[r2SCAN+rVV10] MgFeBr4 (R-3m): mass density = 4.30 g/cm³, E_compound − E_competing phases = 3 meV atom⁻¹, atomization energy per atom = 3.31 eV/atom
[r2SCAN] Sr2Fe2OSe2F2 (I4/mmm): mass density = 5.34 g/cm³
[r2SCAN] Li2TaB4H2 (P6/mmm): total magnetic moment per atom = 0.00 μ_B/atom
[r2SCAN+rVV10] BaNbS3 (P6_3/mmc): mass density = 4.66 g/cm³, E_compound − E_competing phases = -3 meV atom⁻¹, atomization energy per atom = 5.41 eV/atom, total density of states (TDOS) at EF = 0.26 per eV per atom
[HSE06] CaSiF6 (Cmc2_1): calculated lowest direct bandgap = 10.20 eV
[r2SCAN+rVV10] Cs2PtCl4 (P4/mmm): mass density = 4.02 g/cm³, E_compound − E_competing phases = 45 meV atom⁻¹, atomization energy per atom = 3.49 eV/atom
[HSE06] CsKSe (P6_3/mmc): calculated lowest direct bandgap = 3.12 eV
[the RPA on formation and cohesion (on r2SCAN's orbitals)] KVN2 (I-42d): formation energy in the random phase approximation = -0.68 eV/atom
[r2SCAN] KIr4Zn2P2 (P4/mmm): volume = 17.2 Å³/atom
[PBE] KB2H7 (C2): mass density = 0.94 g/cm³, E_compound − E_competing phases = 44 meV atom⁻¹, atomization energy per atom = 3.17 eV/atom
[r2SCAN] CoReO4I (R3m): mass density = 4.44 g/cm³, E_compound − E_competing phases = 65 meV atom⁻¹, atomization energy per atom = 4.87 eV/atom
[r2SCAN] SrCeN2 (P4/nmm): total magnetic moment per atom = 0.00 μ_B/atom